r²SCAN gives Ac3Os [R-3c] (wavelength: 633, thickness: 10) a minimum principal-axis plasma energy ħω_p,min of 2.25 eV, a second-largest principal plasma energy ħω_p as a fraction of the largest of 0.82, a reflectance at 633 nm of 51 %, a −ε′/ε″ (633 nm) of 0.00, a lightness L* of 78 and an a* of -2.

r²SCAN gives SrBr3 [R-3c] a D_calc of 4.37 g/cc, a formation energy with respect to competing phases of 221 meV per atom and an electronic DOS g(EF) of 0.32 per eV per atom.

r2SCAN+rVV10 gives Sr2YSb3Te8 [C2/m] (remark: without LO-TO splitting) a highest-frequency Γ mode without LO–TO splitting of 175 cm-1.

r²SCAN predicts that the (221) surface of CaPd₄As₂ [P4₂/mnm, no. 136] has a surface formation energy of 1.05 J m-2.

HSE06 predicts that Al₄SnSb₂Te [I-4, no. 82] has a calculated smallest direct band-gap energy Eg,dir of 1.49 eV.

PBEsol gives MnIrSi₃ [Pbcn, no. 60] an E_form of -0.60 eV/atom.

Boltzmann equation in the hybrid HSE06 gives Rb2Si4O9 [P-1] (temperature: 300) an average lattice thermal conductivity at 300 K (HSE06) of 1.15 W m-1 K-1, a HSE06-BTE phonon thermal conductivity at 300 K, minimised over all directions of 0.66 W m-1 K-1, a ratio of κL along the most conductive direction to that along the least conductive at 300 K (Boltzmann transport, HSE06) of 2.16, a mean relative phonon linewidth at 300 K (BTE, HSE06) of 4.24 % and a wave-like tunneling fraction of κL at 300 K from the Boltzmann transport equation with HSE06 of 30.44 %.

PBEsol predicts that NaCaHgAlS₄ [Pc, no. 7] has a net spin moment of 0.00 μB/atom.

HSE06 predicts that La₄Ir₆O₁₉ [I23, no. 197] has a calculated smallest direct band-gap energy Eg,dir of 0.74 eV.

r²SCAN predicts that the (010) surface of TiTaO₄ [Cmmm, no. 65] has a surface formation energy of 0.88 J m-2.

r2SCAN, for the best-conducting or the mean polarisation gives AcTa₂O₆ [P4/mmm, no. 123] a lowest plasmon resonance energy (max-conductivity or avg. polarization) of 1.73 eV.

r2SCAN+rVV10 predicts that Hf3TeS5 [P31m] has a calculated electronic band gap of 1.07 eV.

phonons alone in r2SCAN, at 300 K gives Sc₂GaSi [P2₁/m, no. 11] an electron MFP at 300 K (r²SCAN, incl. SOC correction if any) of 6.5 nm and a ρph(300 K) from r2SCAN with any SOC correction of 25.82 uOhm cm.

HSE06 gives CuMg5O6 [C2/m] a phonon mean free path at 50% cumulative lattice thermal conductivity at 300 K (BTE, HSE06) of 51.9 nm, a four-phonon scattering rate normalized to the total rate for heat-carrying phonons at 300 K (BTE at the HSE06 level) of 7.2 % and a κL enhancement of the isotopically pure crystal over natural abundance at 300 K in HSE06 of 2.2 %.

Boltzmann equation in r2SCAN gives chalcopyrite zinc silicon nitride (temperature: 300) an average κL (r2SCAN, 300 K) of 54.2 W m-1 K-1, a lowest directional κL at 300 K (r2SCAN, phonon BTE) of 52.30 W m-1 K-1, a lattice thermal conductivity anisotropy ratio κ_max/κ_min at 300 K (BTE, r2SCAN) of 1.11, a ⟨Γ/ω⟩ (phonon BTE, r2SCAN, 300 K) of 0.70 % and a relative coherence contribution to the lattice thermal conductivity at 300 K (BTE, r2SCAN) of 0.34 %.

r²SCAN gives NiPd3O8 [P4332] an average volume per atom of 12.3 Å3/atom.